With r²SCAN+rVV10, we obtain for Hg5At2 (C2/m) a closest Hg–Hg contact distance of 2.65 Å and a closest Hg–At contact distance of 2.85 Å.